First-principles data

## CuO2 (space group Fd-3m)
DFT (PBEsol) results
net magnetization: 0.3 μB/atom

## Hg6S3Te2Se (space group P31m)
DFT (PBE) results
remark: doubtful
⟨dNN⟩: 2.654 angstrom

## Mn6GaAgN2 (space group Fm-3m)
DFT-LDA results
formation enthalpy: -0.3 eV atom⁻¹

## BaCaTi2O6 (space group Pmm2)
HSE06 hybrid DFT results
calculated band-gap energy: 3.6 eV

## Na2HgO2 (space group I4/mmm), (001) in-plane biaxial strain of +2.4%
DFT (PBE) results
frequency of the lowest Γ-point optical mode (negative values denote imaginary frequencies): 102.3 cm^-1
mean high-frequency relative permittivity: 3.517
static refractive index n(0) averaged over directions: 1.875

## Li2Ge5 (space group P4/mbm)
PET-OMAD-S (machine-learned potential) results
remark: without LO-TO splitting
highest Γ-point phonon frequency: 366 cm^-1

## ordered Na0.5Li0.5Pd3 (space group C2/m), (001) in-plane biaxial strain of +1%
r2SCAN meta-GGA results
D(E) averaged from about 0.2 eV below to about 0.2 eV above EF: 1.051 states/eV per atom
strain energy Es: 1.112 meV atom⁻¹
mean biaxial stress (tension positive): 1.299 GPa

## MoReS6 (space group P4/m)
DFT (PBEsol) results
calculated band-gap energy: 0.0 eV

## K4PtNiH4 (space group P4/mmm), uniaxial strain ε = -2% along [110]
DFT (PBEsol) results
remark: without LO-TO splitting
highest Γ-point phonon frequency: 1983 cm^-1

## Ga2PAs (space group Pmn21)
PBE+D3(BJ) results
mean atomic volume: 22 A^3/atom

## Zn2SSe (space group Pmn21)
PET-OMAD-S (machine-learned potential) results
mean atomic volume: 21 A^3/atom

## Hf4Zn3 (space group P6/mmm)
DFT (PBEsol) results
formation enthalpy: -0.2 eV atom⁻¹